Formula; Symmetry; System; Method; Remark; Ordinary weak-field Hall coefficient at 295 K (negative if electron-like) [×10⁻¹⁰ m³/C]
CaCu4In; F-43m; r2SCAN structure; PBEsol + Boltzmann transport with a constant mean free path; "the same calculation in r2SCAN missed its lab check; the mean Hall coefficient's sign depends on the scattering that is assumed"; -0.015